According to r²SCAN, AlReO4 (C2/m) has a centre of the filled O p states of -5.36 eV.
At the r²SCAN level, NbO (Pm-3m) shows a centre of the filled O p states of -6.96 eV.
According to r²SCAN, CaTaSiO5 (C2/c) has a centre of the filled O p states of -6.75 eV.
According to r²SCAN, SrRhO3 (Pnma) has a centre of the filled O p states of -3.38 eV.
At the PBEsol level, ReO2 (rhenium dioxide) (Pbcn) shows a centre of the filled O p states of -5.95 eV.
According to r²SCAN, rutile NbO2 (P42/mnm) has a centre of the filled O p states of -5.69 eV.
According to r²SCAN, orthorhombic CaNbO3 has a centre of the filled O p states of -6.20 eV.